According to DFT-r2SCAN, Si: silicon with 1 N and 2 O added, and 2 Si removed, in charge state −1, structure 66dc7c has an energy relative to the starting structure of -0.54 eV.